DFT results

RbFe(SO4)2 [C2/m] by r²SCAN+U -> avg. Bader vol. (Rb) 26.4 Å³, avg. Bader vol. (Fe) 7.5 Å³, avg. Bader vol. (S) 3.5 Å³, avg. Bader vol. (O) 15.7 Å³
Sc$_{2}$FeGeC [P4/mmm] by DFT-r2SCAN -> avg. Bader vol. (Sc) 10.6 Å³, avg. Bader vol. (Fe) 14.3 Å³, avg. Bader vol. (Ge) 28.1 Å³, avg. Bader vol. (C) 13.6 Å³
TaV$_{4}$W$_{5}$ [P4/mmm] by DFT-r2SCAN -> avg. Bader vol. (Ta) 14.3 Å³, avg. Bader vol. (V) 10.2 Å³, avg. Bader vol. (W) 18.8 Å³
NaSi$_{6}$ [Cmcm] by DFT-r2SCAN -> avg. Bader vol. (Na) 9.8 Å³, avg. Bader vol. (Si) 20.6 Å³
PdSe [P6$_{3}$/mmc] by DFT-r2SCAN -> avg. Bader vol. (Pd) 16.2 Å³, avg. Bader vol. (Se) 20.6 Å³
La2Rh3Sb2 [I213] by DFT-r2SCAN -> avg. Bader vol. (La) 22.1 Å³, avg. Bader vol. (Rh) 20.9 Å³, avg. Bader vol. (Sb) 29.6 Å³
Rb$_{2}$Hg$_{3}$Cl$_{8}$ [C2/m] by r²SCAN+rVV10 -> avg. Bader vol. (Rb) 27.4 Å³, avg. Bader vol. (Hg) 23.1 Å³, avg. Bader vol. (Cl) 32.0 Å³
Ni$_{6}$GeSb [P4/mmm] by DFT-r2SCAN -> avg. Bader vol. (Ni) 11.0 Å³, avg. Bader vol. (Ge) 12.6 Å³, avg. Bader vol. (Sb) 15.8 Å³
Y4CNSe2 [P2/m] by DFT-r2SCAN -> avg. Bader vol. (Y) 14.6 Å³, avg. Bader vol. (C) 20.9 Å³, avg. Bader vol. (N) 18.4 Å³, avg. Bader vol. (Se) 29.1 Å³
C$_{3}$HF$_{6}$KO$_{4}$S$_{2}$ [C2/c] by r²SCAN+rVV10 -> avg. Bader vol. (K) 20.0 Å³, avg. Bader vol. (H) 5.0 Å³, avg. Bader vol. (C) 6.9 Å³, avg. Bader vol. (O) 17.4 Å³, avg. Bader vol. (S) 6.8 Å³, avg. Bader vol. (F) 15.1 Å³
Ca2PdAs [P21/m] by DFT-r2SCAN -> avg. Bader vol. (Ca) 14.9 Å³, avg. Bader vol. (Pd) 32.1 Å³, avg. Bader vol. (As) 34.0 Å³
K$_{6}$MnTe$_{4}$ [P6$_{3}$mc] by r²SCAN+rVV10 -> avg. Bader vol. (K) 24.0 Å³, avg. Bader vol. (Mn) 16.9 Å³, avg. Bader vol. (Te) 61.2 Å³
Ba$_{3}$Rh$_{3}$In [Cmcm] by DFT-r2SCAN -> avg. Bader vol. (Ba) 28.0 Å³, avg. Bader vol. (Rh) 27.4 Å³, avg. Bader vol. (In) 26.1 Å³
Hf$_{2}$ZrIrN [Cmcm] by DFT-r2SCAN -> avg. Bader vol. (Hf) 13.8 Å³, avg. Bader vol. (Zr) 14.8 Å³, avg. Bader vol. (Ir) 27.7 Å³, avg. Bader vol. (N) 12.4 Å³
Sr6CeO8 [Fm-3m] by DFT-r2SCAN -> avg. Bader vol. (Sr) 17.7 Å³, avg. Bader vol. (Ce) 15.4 Å³, avg. Bader vol. (O) 18.4 Å³
Tl2ThBr6 [P21/c, monoclinic] by r²SCAN+rVV10 -> avg. Bader vol. (Tl) 31.7 Å³, avg. Bader vol. (Th) 21.0 Å³, avg. Bader vol. (Br) 38.9 Å³